Simulation summary

Formula  Symmetry  Case  Functional  Result
hexagonal AgK3Te  P63/m  -  SevenNet-l3i5 (machine-learned potential)  formation energy -0.67 eV per atom
rhombohedral Al3ZnTi2  R-3m  -  PBEsol  bulk modulus 120 GPa
orthorhombic Sn2CdPb3S6  Amm2  -  PBEsol  lowest optical phonon at the zone centre (negative if imaginary) -81.09 cm⁻¹
monoclinic Hg4Mg2SeS5  Cm  -  HSE06  formation energy -0.68 eV per atom
orthorhombic Ag2SbOF5  Imm2  -  SevenNet-l3i5 (machine-learned potential)  formation energy -1.64 eV per atom
rhombohedral NiPtSi4  R-3m  -  PBEsol  bulk modulus 161 GPa
tetragonal HgCs2GeSe4  I-42m  -  PBEsol  mean electron effective mass 0.47 electron masses
Ba2SSe  R-3m  -0.8% uniaxial strain along [0001]  N12-SX  computed band gap 3.05 eV